Simulation summary

- the reaction CH3OH* → CH2OH* + H* on Ru(0001) precovered with 1.3 dmpd per nm², 1.59 nm² cell, dmpd: 2,4-dimethylpentadienyl: rev-vdW-DF2 (remark: this method missed its lab check on clean surfaces' barriers; any barrier to entering the layer is left out) E$_{TS}$ − E(gas-phase reactant) 0.04 eV
- the reaction MoO2(acac)2* → MoO2(acac)* + acac* on Mo(110) precovered with 9.1 CO per nm², 1.75 nm² cell, acac: acetylacetonate: RPBE//rev-vdW-DF2 (remark: DFT didn't follow the whole path) E$_{TS}$ − E(gas-phase reactant) 2.11 eV, change in transition-state energy from the clean surface, with both energies relative to the gas 4.63 eV
- Al–(Me-amd) bond cleavage in Al(Me-amd)(C$_2$H$_5$)$_2$* on Al-terminated NiAl(100), giving Al(C$_2$H$_5$)$_2$* + Me-amd*, Me-amd: N,N'-dimethylacetamidinate: rev-vdW-DF2 (remark: this method missed its lab check) E$_{TS}$ − E(gas-phase reactant) -2.43 eV
- CH$_3$OH(ads) → CH$_2$OH(ads) + H(ads) on Rh(211) at a Cl precoverage of 5.6 nm⁻², A = 1.07 nm²: r²SCAN+rVV10//rev-vdW-DF2 (remark: the same calculation in rev-vdW-DF2 missed its lab check on clean surfaces' barriers; the barrier may be too high, as the path starts above the reactants' lowest state; any barrier to entering the layer is left out; the slab's lower magnetic state isn't used) E$_{TS}$ − E(gas-phase reactant) -0.13 eV
- reaction HI* → H* + I* on Ir(111) precovered with 1.9 (Cp) per nm², A = 1.61 nm²: rev-vdW-DF2 (remark: this method missed its lab check on clean surfaces' barriers; the layer has a lower arrangement that the search missed; counts from the reactant's rearranged layer; the top may be too high, as its layer is in a higher form than the reactant's; any barrier to entering the layer is left out; the saddle is mainly another motion than the bond's breaking) E$_{TS}$ − E(gas-phase reactant) -0.29 eV
- reaction Ni(EtCp)2* → Ni(cyclo[C(CHCH3)CHCHCHCH])(EtCp)* + H* on Ni/Si-terminated NiSi(111) precovered with 1.3 (EtCp) per nm², A = 1.54 nm²: RPBE//rev-vdW-DF2 (remark: any barrier to entering the layer is left out) E$_{TS}$ − E(gas-phase reactant) 0.54 eV
- reaction Rh(CH2CHCH2)(CO)2* → Rh(CO)2* + CH2CHCH2* on Si-terminated MnP-type RhSi(011) (axes b < a < c) precovered with 7.6 CH3 per nm², A = 1.58 nm²: optB88-vdW//rev-vdW-DF2 (remark: the same calculation in rev-vdW-DF2 missed its lab check on clean surfaces' barriers; the saddle has no imaginary mode on a rigid slab; the layer rearranges into a higher form than its reference, and a lower one may exist; the search may have missed a lower arrangement of the layer) E$_{TS}$ − E(gas-phase reactant) -0.29 eV, change in transition-state energy from the clean surface, with both energies relative to the gas 2.39 eV
- reaction Co(EtCp)2* → Co(EtCp)* + (EtCp)* on Si-terminated CoSi2(111) precovered with 8.1 H per nm², A = 1.49 nm²: rev-vdW-DF2 (remark: this method missed its lab check on clean surfaces' barriers; the layer has a lower arrangement that the search missed; any barrier to entering the layer is left out; the saddle is mainly another motion than the bond's breaking) E$_{TS}$ − E(gas-phase reactant) 0.10 eV
- reaction Ru(dmbd)(CO)3* → Ru(dmbd)(CO)2* + CO* on Al-terminated RuAl(100) precovered with 6.2 CH3 per nm², 1.61 nm² cell, dmbd: 2,3-dimethylbutadiene: RPBE//rev-vdW-DF2 (remark: the barrier may be too high, as the path starts above the reactants' lowest state; a lower path may have been missed; DFT didn't follow the whole path) E$_{TS}$ − E(gas-phase reactant) 3.40 eV
- surface reaction SiH$_2$Cl$_2$(ad) → SiHCl$_2$(ad) + H(ad) on the Si termination of C54-TiSi$_2$(111) in the presence of 15.4 preadsorbed F atoms per nm², A = 1.36 nm²: RPBE//rev-vdW-DF2 (remark: the layer has a lower arrangement that the search missed; the surface itself rearranges; counts from the reactant's rearranged layer; may include a further rebuilding of the surface) E$_{TS}$ − E(gas-phase reactant) 2.36 eV